crystal	space group	case	functional	remark	defect formation enthalpy ΔHf [eV]
intermetallic Zr6RuIn	R-3, #148	neutral In vacancy defect, 32 atoms per supercell, pure elements as reference	r2SCAN meta-GGA	-	3.62
Zr2InS4 (zirconium indium sulfide)	P2/m, #10	neutral S vacancy defect (site 1 of 2), 28 atoms per supercell, pure elements as reference	PET-OMAD-S (machine-learned potential)	-	3.52
Sr2MnS2F2	P-4m2, #115	neutral Sr-on-Mn antisite, 28 atoms per supercell, pure elements as reference	GGA-PBEsol	-	-1.10
Ga4PAs2Sb	Pm	neutral Sb-on-As antisite (site 1 of 2), 32-atom cell, from the pure elements	optB86b-vdW	doubtful: it includes the strain energy of another functional's geometry	0.61
Sr3PbTe4 (strontium lead telluride)	P4/mmm, #123	neutral native Sr interstitial, 32 atoms per supercell, pure elements as reference	r²SCAN+rVV10	-	-0.62
Ti3GaC (titanium gallium carbide)	Pm-3m, #221	neutral native Ga interstitial, 40 atoms per supercell, pure elements as reference	vdW-DF3-opt2	doubtful: it includes the strain energy of another functional's geometry	3.55
IrAgBi2O8	P2/m	neutral O vacancy (site 2 of 3), 24-atom cell, from the pure elements	HSE06 hybrid DFT	doubtful: it includes the strain energy of another functional's geometry	1.02
intermetallic ZrAgZn2	P4/mmm, #123	neutral Zn-on-Zr antisite, 32 atoms per supercell, pure elements as reference	PET-MAD-S 1.6 (machine-learned potential)	-	0.80
Hf4AuZnC2 (hafnium gold zinc carbide)	P-6m2, #187	neutral Zn vacancy defect, 32 atoms per supercell, pure elements as reference	GGA-PBEsol	-	1.78
Zn8Se3Te5	Cm, #8	neutral Te vacancy defect (site 5 of 5), 32 atoms per supercell, pure elements as reference	HSE06 hybrid DFT	doubtful: it includes the strain energy of another functional's geometry	3.14
In7P2Sb5	Cm, #8	neutral Sb vacancy defect (site 1 of 5), 42 atoms per supercell, pure elements as reference	vdW-DF-cx	doubtful: it includes the strain energy of another functional's geometry	1.64
HfNb2VN4 (hafnium niobium vanadium nitride)	P3m1, #156	neutral native N interstitial, 32 atoms per supercell, pure elements as reference	r2SCAN meta-GGA	-	4.48
Y8GaTe4S3	R-3m, #166	neutral N at an interstitial site, 32 atoms per supercell, pure elements as reference	vdW-DF	doubtful: it includes the strain energy of another functional's geometry	-1.09
intermetallic Ba3Mg2Al7	C2/m, #12	neutral Mg vacancy defect, 36 atoms per supercell, pure elements as reference	GGA-PBEsol	doubtful	1.03
intermetallic TaPd5Al	P4/mmm, #123	neutral Al vacancy defect, 28 atoms per supercell, pure elements as reference	PET-MAD-S 1.6 (machine-learned potential)	-	2.48
intermetallic MoCo5	R-3c, #167	neutral Mo vacancy defect, Mo-rich environment, 36 atoms per supercell	SevenNet-0 (machine-learned potential)	-	1.98